Simulation summary

r2SCAN predicts that a Ga atom (bonded to 4 O; 2.45 Å from the defect) at interstitial H (charge -1; as H on metal; nearest metals Ga at 1.5 Å, Ga at 2.5 Å, Ga at 2.8 Å, Ga at 2.9 Å and Ga at 2.9 Å) in non-crystalline Ga-Zn oxide of metal composition Ga:Zn = 5:1 (remark: such values missed their lab check; a learned potential made the glass; usually not the lowest form at this charge; includes a lasting rearrangement of the glass) has a quadrupole coupling C_Q of ⁷¹Ga of -20.4 MHz and a field-gradient asymmetry η of 0.49.

LAK on r2SCAN geometries predicts that a Ga atom (bonded to 4 O; 3.14 Å from the defect) at an O vacancy (charge 0; the missing O was bonded to 3 Ga; nearest metals Ga at 1.5 Å, Ga at 1.9 Å, Ga at 2.2 Å, Ga at 3.1 Å and Zn at 3.4 Å) in amorphous Ga-Zn oxide (Ga:Zn = 2:1) (remark: such values missed their lab check; a learned potential made the glass; includes a lasting rearrangement of the glass) has a quadrupole coupling C_Q of ⁷¹Ga of -9.0 MHz.

LAK on r2SCAN geometries predicts that a Ga atom (bonded to 4 O at 1.82 to 1.89 Å) in non-crystalline In-Ga oxide of metal composition In:Ga = 1:2 (defect-free, quenched sample 7) (remark: such values missed their lab check; a learned potential made the glass) has a quadrupole coupling C_Q of ⁷¹Ga of -14.6 MHz.

r2SCAN with semicore states gives a Ga atom (bonded to 4 O at 1.76 to 1.99 Å) in a-In–Ga–Zn–O with cation ratio In:Ga:Zn = 1:4:1 (defect-free, quenched sample 7) (remark: such values missed their lab check; a learned potential made the glass; the sign means little, as η is near 1) a quadrupole coupling C_Q of ⁷¹Ga of -39.3 MHz.